Calculated properties

compound; symmetry; system; functional; remark; result
Ti5Nb3C2N6; Pm; -; PBEsol+DMFT; -; "max. long-lived d moment (PM state) 0.079 μB; max. instantaneous d moment 1.642 μB"
Ba2IrGaN; P4/mmm; substitutional Ru impurity at the Ir site (Ru_Ir), 1 out of 6; DFT (r2SCAN); -; density of electronic states g(E) within roughly 0.4 eV on either side of the Fermi level 0.582 states/eV per atom
SbGaS2Te; Cc; substitutional Se impurity at the Te site (Se_Te), 1 out of 6; hybrid DFT (HSE06); -; "computed width of the largest electronic gap close to E_F 1.774 eV; computed E_gap (HOMO-LUMO) 1.774 eV"
Rh5Ge3; -; thin (100)-oriented layer, thickness t ≈ 14 Å; optPBE-vdW; -; WF 4.69 eV
MoWRh6Al4; I4/mmm; -; DFT (r2SCAN); -; atomic volume 13.6 Å^3/atom
SnGeSi6; P3m1; neutral Ge-on-Si antisite (Ge_Si) (site 4 of 6), 32-atom supercell; B1WC; -; "computed width of the largest electronic gap close to E_F 0.517 eV; computed E_gap (HOMO-LUMO) 0.517 eV"
BaCu4P2; C2/m; -; PET-OMat-S (machine-learned potential); -; atomic volume 17.6 Å^3/atom
LaCrCl2F4; I4/mmm; -; PBEsol+U; -; atomic volume 22.6 Å^3/atom
Al4B2As3Sb3; Cm; -; DFT (r2SCAN); -; "lattice parameter a 17.45 angstrom; unit-cell edge length b 3.955 angstrom; cell parameter along the c axis 7.998 angstrom; conventional unit cell angle β 102.9 deg"
IrIn6Se2S; P1; substitutional Te impurity at the Se site (Te_Se) (5-fold site), 1 out of 6; DFT (r2SCAN); -; density of electronic states g(E) within roughly 0.4 eV on either side of the Fermi level 0.193 states/eV per atom
VPd12; Im-3; -; rev-vdW-DF2; -; density of electronic states g(E) within roughly 0.4 eV on either side of the Fermi level 1.266 states/eV per atom
Zr3Au(110) surface; P4/mmm; t_film = 6.8 Å; DFT (r2SCAN); -; "average nearest-neighbor distance 2.950 angstrom; separation of the film's two opposite outermost atomic planes 4.540 angstrom; minimum atomic pair distance r_min 2.879 angstrom"
V5W11; P4/mmm; neutral W vacancy (site 4 of 4), 32-atom cell, V-rich; SOGGA; doubtful: it includes the strain energy of another functional's geometry; formation energy 4.50 eV
TaPdCu4; F-43m; substitutional Ag impurity at the Pd site (Ag_Pd), 1 out of 4; HISS; -; density of electronic states g(E) within roughly 0.4 eV on either side of the Fermi level 0.309 states/eV per atom
B5As3Sb2; C2; -; DFT (r2SCAN); -; computed VBM–CBM gap 1.19 eV
CuC3NH4I; -; neutral vacant N site (Va_N) in a sheet, 40-atom supercell; hybrid DFT (HSE06); doubtful; ionisation energy 5.27 eV